Calculated properties

AM05 predicts that WNi3Cu2 (space group P4/mmm) (on the lattice of WNi3Zn2) has a theoretical band gap of 0.00 eV.
vdW-DF-cx predicts that ordered Ta₀.₂Nb₀.₈ (space group I4/mmm, tetragonal) has a density of states N(E) averaged over approximately E_F ± 0.2 eV of 1.499 states/eV per atom.
r2SCAN predicts that LiCuSc₂Se₄ (space group I-42m, tetragonal) (+3.6% shear strain between [100] and [001]) has an average nearest-neighbor distance of 2.491 angstrom, a smallest first-neighbour distance of copper of 2.443 angstrom and a longest Cu–X distance (X = first-shell neighbor) of 2.453 angstrom.
PBEsol gives Ta₃MoAl₂C₂ (space group P3m1, trigonal) an electron-phonon resistivity at 300 K of 18.0 μΩ-cm.
r2SCAN gives V₂Cu (space group P2₁/m, monoclinic) (remark: without LO-TO splitting) a highest Γ-point phonon frequency of 276 cm⁻¹.
r2SCAN predicts that MgIn₂O₄ (magnesium indium oxide) (space group Cmcm, orthorhombic) (remark: without LO-TO splitting) has a highest Γ-point phonon frequency of 626 cm⁻¹.
PET-OMAD-S (machine-learned potential) predicts that InGaPAs (space group Pmm2) has a Debye temperature from elastic constants of 290.9 K.
AM05 predicts that CsK₂Tl₃I₆ (space group Cm, monoclinic) (remark: doubtful: it includes the strain energy of another functional's geometry) has an enthalpy of formation of -1.10 eV per atom.
PBEsol gives Zn₂InGa₃O₈ (space group R-3m, rhombohedral) a bulk modulus B_0 of 173 GPa.
GW (G0W0@r2SCAN) predicts that ScInAlN₃ (space group P3m1, trigonal) (+2% biaxial strain in the (0001) plane, other dimensions held) has a theoretical direct band gap of 3.332 eV.
PBEsol gives ZrNi₅ (space group Cmmm, orthorhombic) a density of states N(E) averaged over approximately E_F ± 0.2 eV of 1.009 states/eV per atom.
r2SCAN+rVV10 gives GeBi₄Te₇ (space group P-3m1, trigonal) a V/N of 33.5 Å^3/atom.
PBEsol gives SrSnWO6 (space group P312) an ε(0) of 16.6.
HISS predicts that BeAl₂SiP₄ (space group I-42m, tetragonal) has a theoretical direct band gap of 2.353 eV.
TASK predicts that NbCoPb (space group F-43m) has a CBM effective mass of 1.26 m₀.
r2SCAN gives SrIn₅ (space group P6/mmm, hexagonal) (+3.38% shear strain between [11-20] and [0001]) an average nearest-neighbor distance of 3.152 angstrom, a smallest first-neighbour distance of indium of 3.005 angstrom and a longest In–X distance (X = first-shell neighbor) of 3.934 angstrom.
SCAN+rVV10 predicts that CaRuNiO₆ (space group P312, trigonal) has an enthalpy of formation of -1.58 eV per atom.
r2SCAN predicts that SrCdBiF (space group P4/nmm, tetragonal) (-1% uniaxial strain along [110]) has a V/N of 24.6 Å^3/atom.
HSE06 predicts that MgHfO₃ (magnesium hafnate) (space group Cmcm, orthorhombic) has a crystallographic density D_x of 7.509 g/cm3, an average nearest-neighbor distance of 2.061 angstrom, an a-axis length of 3.030 angstrom, a b lattice parameter of 9.719 angstrom, a c-axis length of 7.535 angstrom and an avg. NN distance at the Mg site (8 neighbors) of 2.356 angstrom.
PBEsol gives Ti4SiC3 (space group Pm-3m) a theoretical band gap of 0.00 eV.
r2SCAN+D3(BJ)-ATM gives Cs₅CuO₂Te (space group P4/mmm, tetragonal) (at 0.5 GPa) (remark: doubtful) an ε(0) of 9.5.
Experimentally, unstrained Se (grey (trigonal), P3121) has a band gap of 1.8 eV. EV93 gives trigonal Se (space group P3121) (-3% biaxial strain in the (10-10) plane) a theoretical band gap of 1.19 eV.
PBEsol predicts that KSrRhH₆ (space group F-43m, cubic) (+3% biaxial strain in the (110) plane) has a V/N of 13.0 Å^3/atom.
DD-RSH-CAM gives ordered Mg₀.₅Hg₀.₅S (space group R-3m, rhombohedral) a theoretical direct band gap of 3.447 eV.